| Crystal | Symmetry | System | Theory | Result |
|---|---|---|---|---|
| GaAlS3 | Cc | (010) surface, 9.6 Å film | HSE06@PBE | CBM depth below vacuum 4.0 eV |
| monoclinic In2SSe2 | #8 | nanosheet, number of layers: 2 | HSE06@PBE | calculated smallest direct gap 1.403 eV |